1. cubic titanium monofluoride (space group F$\bar{4}$3m), at 10 GPa: r2SCAN (remark: doubtful: it includes the strain energy of another functional's geometry) H − H(P42/mmc) 312.8 meV/atom